Q: What does r2SCAN give for amorphous tungsten-aluminum-nickel alloy (65 at.% W, 19 at.% Al and 16 at.% Ni) (remark: a learned potential made the glass; some cells are partly ordered)?
A: The 300 K resistivity by the Kubo-Greenwood (KG) method is 163 uOhm cm.

Q: What does r2SCAN give for amorphous tungsten-calcium alloy (78 at.% W and 22 at.% Ca) (remark: a learned potential made the glass; the alloy has partly unmixed)?
A: The 300 K resistivity by the Kubo-Greenwood (KG) method is 182 uOhm cm.